With HSE12s, we obtain for ZrCoSi in P4/nmm, no. 129 a density of states within about 0.4 eV of the Fermi level of 0.437 states/eV per atom. Calculations on BaAgGa in P4/nmm, no. 129 with DFT-PBEsol yield a resistivity at 300 K of 62.8 μΩ cm.